Simulation summary

GGA-PBEsol predicts that a (001)-oriented GdFeO3-type ZrBaS3 surface (10.5 Å film) (remark: doubtful: a label or description may not fit the structure that was computed) has an ionization potential of 5.8 eV.
PBE0 gives a (11-20)-oriented In2CS surface (R3m, #160) (5.8 Å film) an ionization potential of 5.5 eV.
rSCAN gives a free-standing 2D crystal of PbI2 (Cmce, #64) (2 layers) an ionization potential of 6.5 eV.
GGA-PBEsol gives a (11-20)-oriented CuLiClBr surface (P3m1, #156) (15.5 Å film) an ionization potential of 5.1 eV.
GGA-PBE gives a free-standing 2D crystal of 1T-SnSe2 (2 layers) an ionization potential of 5.7 eV.
PBEsol+D3(BJ) predicts that a (001)-oriented InSe surface (Pnnm, #58) (4.1 Å film) has an ionization potential of 5.4 eV.
PW91 predicts that the (010) surface of SnSiO4 (Cmmm) (9.6 Å film) has an ionization potential of 6.9 eV.
r²SCAN+rVV10 gives a free-standing 2D crystal of SnSb2Te4 (R-3m, #166) (2 layers) an ionization potential of 4.7 eV.
r²SCAN predicts that a (100)-oriented ScBSe3 surface (I-4m2, #119) (7.2 Å film) has an ionization potential of 5.8 eV.
PBE+SOC predicts that a (010)-oriented Al2GaPAs2 surface (Imm2, #44) (6.0 Å film) has an ionization potential of 5.4 eV.
GGA-PBEsol gives the (11-20) surface of AgInTe2 (R3m) (9.3 Å film) an ionization potential of 5.0 eV.
GGA-PBE predicts that a (001)-oriented pseudobrookite-type Ti2MgO5 surface (5.1 Å film) has an ionization potential of 6.0 eV.
Experiment gives InSb (F-43m) an ionisation energy of 4.8 eV (photoemission threshold). GGA-PBEsol predicts that the (11-20) surface of wurtzite InSb (P63mc) (9.2 Å film) has an ionization potential of 4.8 eV.
r²SCAN+D3(BJ) gives a free-standing 2D crystal of Sn2SSe3 (Pc, #7) (1 layer) (remark: doubtful) an ionization potential of 6.4 eV.
r²SCAN gives a (111)-oriented Ge surface (6.6 Å film, hydrogen-capped) an ionization potential of 4.8 eV.
PBE+D3(BJ) gives a sheet of InGaSSe (R3m) (1 layer) an ionization potential of 5.8 eV.
GGA-PBE predicts that a (101)-oriented tetragonal InTe surface (5.5 Å film) has an ionization potential of 4.6 eV.
HSE predicts that a (110) film of SrTe (about 9 Å thick, with Pb for the outermost Sr) has an ionization potential of 5.4 eV.
PBE+SOC gives a free-standing 2D crystal of Cd2AsPO6 (remark: doubtful) an ionization potential of 7.5 eV.
HSE06@PBE predicts that a thin (110)-oriented layer of SnZrS4 (about 8 Å thick ({100} on the underlying cubic axes), with Se for the outermost S) has an ionization potential of 6.6 eV.
PBE+D3(BJ) gives a free-standing 2D crystal of CNH6F (R3m, #160) (3 layers) (remark: doubtful) an ionization potential of 7.8 eV.
GGA-PBEsol predicts that a (11-20)-oriented Si3C surface (P3m1, #156) (3.4 Å film) has an ionization potential of 4.6 eV.
HSE gives a sheet of WSSe (remark: doubtful) an ionization potential of 5.5 eV.
PBE+D3(BJ) predicts that a thin (100)-oriented layer of Mg3H2Cl4 (about 7 Å thick (on the ordered crystal's own axes)) has an ionization potential of 7.6 eV.